r²SCAN+U run on rhombohedral LaSc₇O₁₂ in R3, treated as non-magnetic finished: density = 4.52 g/cm³
r²SCAN+U run on orthorhombic GdTiMoO₆ in P2₁2₁2₁ finished: density = 6.19 g/cm³, energy above competing phases = 16 meV/atom
r²SCAN+D4 run on rhombohedral Bi₂CdSe₄ in R3̄m finished: density = 7.32 g/cm³, energy above competing phases = 11 meV/atom
r²SCAN run on orthorhombic Rb₂Sn₂O₃ in Pnma finished: density = 4.22 g/cm³, energy above competing phases = 6 meV/atom, cohesive energy = 3.93 eV/atom
r²SCAN run on cubic Ti₃Mo in Fm3̄m finished: density = 6.01 g/cm³, energy above competing phases = 57 meV/atom, cohesive energy = 4.93 eV/atom, states at Fermi level = 1.28 per eV per atom
r²SCAN run on orthorhombic ZnBe₂S₃ in Imm2 finished: density = 3.11 g/cm³, energy above competing phases = 17 meV/atom, cohesive energy = 4.11 eV/atom
r²SCAN run on LiPdAg6 in Fm-3m finished: density = 9.51 g/cm³, energy above competing phases = 9 meV/atom, cohesive energy = 2.96 eV/atom, states at Fermi level = 0.23 per eV per atom
r²SCAN run on orthorhombic MgRhB in Fddd finished: density = 6.17 g/cm³, cohesive energy = 4.81 eV/atom, states at Fermi level = 0.087 per eV per atom
r²SCAN+rVV10 run on monoclinic TmScRh₂Te₂ in P2₁/m finished: density = 9.40 g/cm³, energy above competing phases = 207 meV/atom, states at Fermi level = 0.15 per eV per atom
r²SCAN+rVV10 run on monoclinic zinc antimonite in C2/m finished: density = 5.58 g/cm³, energy above competing phases = 161 meV/atom, cohesive energy = 4.03 eV/atom
r²SCAN run on parawollastonite-type cadmium metasilicate finished: density = 4.92 g/cm³, energy above competing phases = -8 meV/atom, cohesive energy = 5.22 eV/atom; vs measured: density = 4.928 g/cm³
r²SCAN run on Fe2CoBe in F-43m finished: density = 7.16 g/cm³, energy above competing phases = 177 meV/atom, cohesive energy = 4.49 eV/atom, states at Fermi level = 0.75 per eV per atom
r²SCAN run on monoclinic AcGaN₂ in P2₁/c finished: density = 8.29 g/cm³, energy above competing phases = 46 meV/atom, cohesive energy = 4.96 eV/atom
r²SCAN run on monoclinic Ra₂ZrSi₂O₈ in C2/m finished: density = 5.51 g/cm³, energy above competing phases = 26 meV/atom, cohesive energy = 6.38 eV/atom
r²SCAN run on SnWO4 in C2/c finished: density = 6.82 g/cm³, energy above competing phases = 75 meV/atom, cohesive energy = 5.71 eV/atom
vdW-DF-cx run on triclinic Re₂PS₄I₂ in P1̄ finished: density = 5.27 g/cm³, energy above competing phases = 39 meV/atom
r²SCAN run on tetragonal Li₂PdH₂ in I4/mmm finished: density = 4.15 g/cm³, energy above competing phases = -26 meV/atom, cohesive energy = 2.85 eV/atom, states at Fermi level = 0.07 per eV per atom
r²SCAN+rVV10 run on monoclinic ordered Mg₀.₂₅Cd₀.₇₅Sb in Pc finished: density = 6.14 g/cm³, energy above competing phases = 15 meV/atom, cohesive energy = 2.27 eV/atom
r²SCAN+rVV10 run on monoclinic BaLaThCu₂AuBi₄ in Cc finished: density = 10.35 g/cm³, cohesive energy = 4.22 eV/atom
r²SCAN run on rhombohedral MgHfS₃ in R3c finished: density = 4.79 g/cm³, energy above competing phases = 65 meV/atom, cohesive energy = 5.08 eV/atom
r²SCAN+U run on monoclinic Pt₂VO₆ in C2/m finished: density = 9.08 g/cm³, energy above competing phases = 31 meV/atom
r²SCAN run on Cs4BiSb3 in P21 finished: density = 4.67 g/cm³, energy above competing phases = 0 meV/atom, cohesive energy = 2.18 eV/atom
r²SCAN+rVV10 run on Sc5GeTe5 in C2/m finished: density = 5.39 g/cm³, energy above competing phases = 17 meV/atom, cohesive energy = 4.78 eV/atom, states at Fermi level = 0.27 per eV per atom
r²SCAN run on trigonal ZnAl₃ON₃ in P3m1 finished: density = 3.97 g/cm³, energy above competing phases = 4 meV/atom, cohesive energy = 5.34 eV/atom